DFT results

According to HSE06, W3Pd13 [Amm2] has a N(E) within ~0.4 eV of E$_{F}$ of 0.509 states/eV per atom.
At the SevenNet-0 (machine-learned potential) level, CaZnCdTeO$_{6}$ [R3] shows a Hill shear modulus of 47.55 GPa, a Hill Young's modulus E$_{H}$ of 126.3 GPa, an elastic constant C$_{11}$ of 202.2 GPa, an elastic constant C$_{12}$ of 111.6 GPa, an elastic constant C$_{13}$ of 80.35 GPa and an elastic constant C$_{33}$ of 165.0 GPa.
According to PBEsol, Co-site Al ($\mathrm{Al_{Co}}$) (next to 5 Co, 8 Fe and 1 Ni) in Fe$_{6}$Co$_{4}$PtNi [Amm2] (1 in 12) has a N(E) within ~0.4 eV of E$_{F}$ of 0.992 states/eV per atom, a spin polarization near E$_{F}$ of -45.65 %, a total magnetic moment per cell of 66.84 Bohr magnetons and a largest single-site spin moment (m$_{max}$) of 2.695 Bohr magnetons.
According to PBEsol, ordered Rb$_{0.5}$K$_{0.5}$Cl [Fm$\bar{3}$m] has a calculated E$_{g}$ (direct) of 5.110 eV.
At the r2SCAN level, a neutral C vacancy (site 2 of 3) in ZrTi5C6 [P-3m1] (48-atom cell, from the pure elements) shows a formation energy of 1.20 eV.
According to r2SCAN, Ag-site Ga ($\mathrm{Ga_{Ag}}$) in phi-AgIn$_{2}$ [I4/mcm] (1 in 8) has a N(E) within ~0.4 eV of E$_{F}$ of 0.350 states/eV per atom.
At the r2SCAN level, the (0001) facet of Nb$_{3}$N$_{2}$ [R$\bar{3}$c] (10.3 Å film) shows a γ$_{surf}$ of 2.61 J m-2.
At the HSE06 level, Co-site Fe ($\mathrm{Fe_{Co}}$) in ScCoSn$_{4}$ [Fmmm] (1 in 4) (remark: doubtful: the cells may be in different spin or electronic states, so their differences needn't come from the stated change) shows a substitutional energy of -1.24 eV.
According to HSE06, neutral Fe on the Rh site ($\mathrm{Fe_{Rh}}$) in Ca$_{3}$RhFeO$_{6}$ [R$\bar{3}$c] (44-atom cell) has a calculated largest energy gap near the Fermi level of 2.521 eV, a calculated HOMO-LUMO energy gap ΔE$_{HL}$ of 2.521 eV, a total magnetic moment per cell of 25 Bohr magnetons and a largest single-site spin moment (m$_{max}$) of 4.102 Bohr magnetons.
At the optB88-vdW level, Ta-site Zr ($\mathrm{Zr_{Ta}}$) in TaW$_{7}$ [Pm$\bar{3}$] (1 in 8) (remark: doubtful) shows a N(E) within ~0.4 eV of E$_{F}$ of 0.527 states/eV per atom.
At the LDA level, the (0 0 1) facet of Ni$_{8}$Al [I4/mmm] (3.5 Å film) shows a net spin moment of 0.43 Bohr magnetons per atom.
According to SevenNet-l3i5 (machine-learned potential), Cl substituting for O (4-fold site) in orthorhombic LaTiO3 [Pnma] (1 in 24) has a substitutional energy of 4.29 eV.
At the r²SCAN+SOC level, neutral Al on the Ga site ($\mathrm{Al_{Ga}}$) in ordered Zr$_{3}$Ga$_{0.5}$Al$_{0.5}$ [P$\bar{6}$m2] (48-atom cell) shows a N(E) within ~0.4 eV of E$_{F}$ of 0.835 states/eV per atom.
At the rev-vdW-DF2 level, a sheet of ZrTiTe4 [C2/m] (2 layers) shows a N(E) within ~0.2 eV of E$_{F}$ of 0.362 states/eV per atom.
At the HSE06 level, ZrAu$_{2}$ [I4/mmm] shows a calculated electronic band gap of 0.00 eV.
According to HSE06, Tl-site Pb ($\mathrm{Pb_{Tl}}$) in KTlTe$_{5}$ [Cm] (1 in 4) has a substitutional energy of 0.23 eV.